Calculated properties

1. tetragonal titanium copper sulfide (TiCu3S4) (I-42m), neutral Cu vacancy defect (Vac_Cu) (site 1 of 2), 32-atom supercell, elemental reference states: OFR2 (remark: doubtful: it includes the strain energy of another functional's geometry) E_f 1.38 eV
2. cubic cesium tantalum bromide (Cs2TaBr6) (Fm-3m), neutral Ta vacancy defect (Vac_Ta), 36-atom supercell, elemental reference states: r2SCAN E_f 3.58 eV
3. tetragonal Y2CoNi3Ga4 intermetallic (P-4m2), neutral Ga vacancy defect (Vac_Ga) (site 1 of 3), 30-atom supercell, elemental reference states: LDA (remark: doubtful: it includes the strain energy of another functional's geometry) E_f 2.21 eV
4. tetragonal NbSi4C5 (I-4m2), neutral antisite C on the Si sublattice (C_Si) (site 2 of 2), 50-atom supercell, elemental reference states: r²SCAN+D3(BJ)-ATM (remark: doubtful: it includes the strain energy of another functional's geometry) E_f 3.54 eV
5. tetragonal ordered Mg0.375Cd0.375Zn0.25S (P-4), neutral Zn vacancy defect (Vac_Zn) (site 1 of 2), 32-atom supercell, elemental reference states: r2SCAN E_f 4.97 eV
6. trigonal palladium platinum antimonide (PdPtSb2) (P-3m1), neutral antisite Pd on the Sb sublattice (Pd_Sb), 36-atom supercell, elemental reference states: rMS-RPBEl (remark: doubtful: it includes the strain energy of another functional's geometry) E_f 1.11 eV
7. Ti4WAl2C3 (R3m), neutral Al-on-W antisite, 40-atom cell, from the pure elements: LDA (remark: doubtful: it includes the strain energy of another functional's geometry) E_f 1.19 eV
8. trigonal Bi4Sb2Se3Te6 (P3m1), neutral antisite Sb on the Bi sublattice (Sb_Bi) (site 2 of 4), 45-atom supercell, elemental reference states: rVV10 E_f 0.27 eV
9. monoclinic ordered In0.5GaAl0.5S3 (C2/c), neutral In self-interstitial (In_i), 40-atom supercell, elemental reference states: SG4 (remark: doubtful: it includes the strain energy of another functional's geometry) E_f 1.67 eV
10. tetragonal manganese iron indium nitride (Mn2FeInN) (P4/mmm), neutral Fe vacancy defect (Vac_Fe), 30-atom supercell, elemental reference states: HSE06 (remark: doubtful: it includes the strain energy of another functional's geometry) E_f 0.04 eV
11. cubic thallium vanadium fluoride (Tl2VF6) (Fm-3m), neutral vanadium vacancy defect (Va_V), 36-atom supercell, elemental reference states: r2SCAN (remark: doubtful: the reference from which the result counts may be unsound) E_f 9.98 eV
12. Al2S3 (C2/m), neutral Al vacancy (6-fold site), 60-atom cell, Al-rich: PBEsol (remark: doubtful) E_f 5.83 eV